Simulation summary

(-111) facet of monoclinic HfO2 hydroxylated to 2.3 terminal and 2.3 bridging OH sites per nm², band of the bend of OH bonded to two Hf (the 3rd highest in wavenumber of 3 such; one mode per cell) at the reacting site after the step O-H* + MoO2Cl2 → O-MoO2Cl* + HCl, 1.3 nm² cell by PBEsol (remark: not checked against measurements; the product may have lower forms) → surface-normal component of the infrared intensity per cell 12 km/mol
adlayer of Cp on Al/Ir-terminated IrAl(110), 1.79 nm² cell by rev-vdW-DF2 → φ (coverage 2.2 nm⁻²) 4.00 eV, mean Bader charge per adsorbate at 2.2 per nm² -0.55 e, φ (coverage 2.8 nm⁻²) 3.85 eV, mean Bader charge per adsorbate at 2.8 per nm² -0.74 e, φ (coverage 3.9 nm⁻²) 3.87 eV, mean Bader charge per adsorbate at 3.9 per nm² -0.46 e
F⁺ fragment ion production via e⁻ + GaF(OH) → Ga(OH) + F⁺ + 2e⁻ in the gas phase by B2GP-PLYP-D3(BJ)//ωB97X-D3(BJ) (remark: not checked against measurements) → thermochemical threshold at 0 K 20.58 eV
Ga-Zn-O in the amorphous phase (Ga:Zn at. ratio 1:5), Zn atom (bonded to 4 O; 2.67 Å from the defect) at interstitial H (charge +1; as a hydroxyl; nearest metals Zn at 2.3 Å, Zn at 2.4 Å, Zn at 2.5 Å, Zn at 2.7 Å and Zn at 2.7 Å) by HSE06 on r2SCAN geometries (remark: such values missed their lab check; a learned potential made the glass; includes a lasting rearrangement of the glass; the sign means little, as η is near 1) → ⁶⁷Zn quadrupole coupling C_Q (eQV_zz/h) -17.6 MHz